We ran r²SCAN on yttrium scandium gallium nitride (Y3Sc3Ga2N8) (space group R3m) and found that its hole mass (harmonic mean over directions) is 0.615 m_e.
When In3GaAl6As6Sb4 (space group C2) (uniaxial strain ε = +1% along [100]) is calculated with PBEsol, the hole mass (harmonic mean over directions) is 0.121 m_e, the energy relative to the unstrained cell is 0.475 meV/atom and the uniaxial stress, positive in tension is 0.584 GPa.
We ran PBEsol on LiRhS2 (space group R-3m) and found that its hole mass (harmonic mean over directions) is 1.464 m_e, its shear modulus (Hill average) is 32.26 GPa, its Young's modulus (Hill average) is 84.34 GPa, its elastic constant C11 is 165.4 GPa and its elastic constant C12 is 67.07 GPa.
We ran mBJ on Be2Zn2STe3 (space group Pmm2) (at p = 2 GPa) and found that its hole mass (harmonic mean over directions) is 0.386 m_e and its median energy of the optical transitions is 5.787 eV.